- SrSi2-type barium silicide, neutral silicon self-interstitial (Siᵢ), 24-atom host supercell: r²SCAN theoretical E_LUMO − E_HOMO 0.125 eV
- Cu₂ZnGeTe₄ (I4̄2m), niobium substitutional on copper (Nb_Cu), 1 out of 8: LDA (remark: doubtful: the moment doesn't fit the electron count, so bands are partly filled on this k-mesh) theoretical E_LUMO − E_HOMO 0.000 eV
- zircon gadolinium orthovanadate, titanium substitutional on gadolinium (Ti_Gd), 1 out of 6: HSE theoretical E_LUMO − E_HOMO 2.245 eV, net spin magnetic moment per cell 36 Bohr magnetons, largest on-site spin moment 6.842 Bohr magnetons
- Cd₂Hg₂SSe₃ (P3m1), tellurium substitutional on sulfur (Te_S), 1 out of 4: r²SCAN theoretical E_LUMO − E_HOMO 0.158 eV